First-principles data

- Ir(111)-(2×2)-O (θ = 1/4, fcc sites), surface Ir atom (bonded to 9 Ir, and to C of the adsorbate; 1.1 Å below the adsorbate-free surface's top heavy atom) beside intact adsorbed CoCp(CO)2, adsorbed at a surface density of 0.98 × 10¹⁴ per cm²: PBEsol ΔSCF on r2SCAN+rVV10 geometries (remark: its lab check passed, but had no case like this; partly dissociated, with a bond stretched by over 18%; at best metastable, as a reacted form is lower; a bond of the surface opens) Ir 4f7/2 core-level binding energy (CLBE, Fermi-level reference, aligned to one measured peak) 60.86 eV, E<sub>B</sub>(Ir 4f7/2) − E<sub>B</sub>(substrate Ir 4f7/2) 0.05 eV